crystal, system, theory, remark, peak cross-section of the O K-edge absorption (1st of 3 peaks) [Mb], peak cross-section of the O K-edge absorption (2nd of 3 peaks) [Mb], peak cross-section of the O K-edge absorption (3rd of 3 peaks) [Mb]
amorphous InGaZnO4 (a-InGaZnO4), "O atom (neighbours Ga at 1.90 Å (which has 4 O), Zn at 2.05 Å (4 O), In at 2.16 Å (5 O), In at 2.30 Å (6 O)), quenched sample no. 3, free of defects, convolved with a 1 eV broadening function, energies calibrated on the observed peak of ZnO", r2SCAN with a full core hole, not checked against measurements; a learned potential made the glass, 1.30, 0.88, 0.38